DFT results

Task: estimate the HSE06 (relaxed in HSE06) result for an O vacancy holding one H in amorphous In-Ga-Sn oxide (In:Ga:Sn = 1:1:1) (Fermi level at the conduction band minimum, against ½O2 and ½H2) (remark: a learned potential made the glass; not checked against measurements; some of its traps are shallow in r2SCAN, and may ionise in a larger cell; at some sites another trap is over 1 eV lower).
Answer: standard deviation of the formation energy over sites, charge state -1 0.55 eV